Computed values

Compound	System	Theory	Remark	Result
amorphous SiO2 surface with 4.1 OH groups per nm²	band of the O-H stretch of OH bonded to Si (one mode per cell) at the reacting site before the step O-H* + O-MoCl4* → (O)2MoCl3* + HCl (earlier: MoCl5 binds at O-H and loses Cl as HCl), 1.5 nm² supercell	rev-vdW-DF2	one small patch, and a learned potential made the glass	average interatomic distance in the bonds that stretch 0.973 Å
hydroxylated wurtzite ZnO(10-10) slab bearing 3.0 terminal OH groups, 3.0 bridging OH groups and 3.0 H2O molecules per square nanometer	band of the antisymmetric O-H stretch of hydrogen-bonded OH2 bonded to Zn (4 modes per cell), 1.3 nm² supercell	r²SCAN+rVV10	-	average interatomic distance in the bonds that stretch 1.004 Å; Cartesian interatomic force constant along the bond 31.9 eV/Å²; H···O H-bond distance 1.68 Å
(-111) facet of monoclinic HfO2 hydroxylated to 2.3 terminal and 2.3 bridging OH sites per nm²	band of the N-H stretch of NH bonded to C and Hf (one mode per cell) at the reacting site after the step OH* + aniline → NHPh* + H2O, 1.3 nm² supercell	rev-vdW-DF2	the product may have lower forms	average interatomic distance in the bonds that stretch 1.024 Å
OH/H-terminated Ge(100)-(2×1) (one of each per dimer, all OH on the same side of the dimer row)	band of the Ge-H stretch of GeH bonded to three Ge (one mode per cell) at the reacting site after the step O-H* + MoO2Cl2 → O-MoO2Cl* + HCl, 1.3 nm² supercell	r²SCAN+rVV10	the product may have lower forms	average interatomic distance in the bonds that stretch 1.535 Å; Cartesian interatomic force constant along the bond 15.7 eV/Å²
Si(001)-(2×1) surface terminated with hydrogen except at the reaction site	band of the Ge-Si stretch of SiH2 bonded to C and Ge (one mode per cell) at the reacting site after the step SiH3CH3(g) → SiH2CH3* + H* (at the two atoms of one dimer (bare Ge and bare Ge)), 2.4 nm² supercell	r²SCAN+rVV10	the product may have lower forms	average interatomic distance in the bonds that stretch 2.384 Å; Cartesian interatomic force constant along the bond 8.3 eV/Å²; assigned motion's contribution to the vibrational band 80 %
(NH2 + H)/AlN(10-10) at full coverage (one NH2 atop each surface Al, one H atop each surface N)	band of the N-H stretch of hydrogen-bonded NH bonded to three Al (one mode per cell) at the reacting site after the step N-H* + HfCl4 → N-HfCl3* + HCl, 0.9 nm² supercell	GGA-PBEsol	the product may have lower forms	average interatomic distance in the bonds that stretch 1.057 Å
Si0.5Ge0.5(100)-(2×1), with one H on each dimer atom	band of the antisymmetric Hf-Cl stretch of Cl bonded to Hf (2 modes per cell) at the reacting site after the step Si-H* + HfCl4 → Si-HfCl3* + HCl, 1.2 nm² cell	GGA-PBEsol	one random arrangement of the alloy; the product may have lower forms	average interatomic distance in the bonds that stretch 2.298 Å
β-Si3N4(0001) with 6.0 NH2/nm² and 6.0 NH/nm²	band of the symmetric N-C stretch of CH3 bonded to N (mixed with the rock of CH3 bonded to N; one mode per cell) at the reacting site after the step N-H* + SiMe3(NMe2) → N-SiMe2(NMe2)* + CH4, 1.5 nm² supercell	rev-vdW-DF2	the product may have lower forms	average interatomic distance in the bonds that stretch 1.457 Å
hydroxylated tetragonal SrTiO3(001), SrO-ended, with 3.3 OH that bridge two Sr and 3.3 lattice OH per nm²	band of the O-H stretch of OH bonded to two Sr (4 modes per cell), 1.2 nm² supercell	rev-vdW-DF2	the real surface's full reconstruction is left out	average interatomic distance in the bonds that stretch 0.969 Å
clean Al(111)	band of the Al-Cl stretch of Cl bonded to Al (one mode per cell) at the reacting site after the step HfCl4 → HfCl3* + Cl*, 1.1 nm² supercell	GGA-PBEsol	the product may have lower forms	average interatomic distance in the bonds that stretch 2.179 Å
otherwise hydrogen-passivated Si0.25Ge0.75(001)-2×1 surface	band of the antisymmetric Si-H stretch of SiH3 bonded to Si (4 modes per cell) at the reacting site after the step Si2H6(g) → SiH3* + SiH3* (at the two atoms of one dimer (bare Si and bare Si)), 2.5 nm² supercell	GGA-PBEsol	the product may have lower forms	average interatomic distance in the bonds that stretch 1.501 Å
OH-terminated α-Al2O3(0001) with 15.3 bridging OH nm⁻²	band of the O-H stretch of hydrogen-bonded OH bonded to two Al (one mode per cell) at the reacting site before the step O-H* + SiMe3Cl → O-SiMe3* + HCl, 1.4 nm² supercell	HSE06-D3(BJ)	-	average interatomic distance in the bonds that stretch 0.969 Å
hydroxylated bixbyite In2O3(111), with 3.4 bridging OH per nm²	band of the symmetric C-H stretch of CH3 bonded to Si (3 modes per cell) at the reacting site after the step O-H* + SiMe3(NMe2) → O-SiMe3* + HNMe2, 1.8 nm² cell	r²SCAN+rVV10	the product may have lower forms	average interatomic distance in the bonds that stretch 1.097 Å